According to CCSD(T)//ωB97X-D3(BJ), the gas-phase dissociative electron attachment e⁻ + CH2=CMeCOOMe → CH3C(CH2)C(O)OCH2 + H⁻ (parent molecule: methyl methacrylate) (remark: not checked against measurements; a structure keeps a stray imaginary mode) has a thermochemical onset at 0 K of 3.49 eV.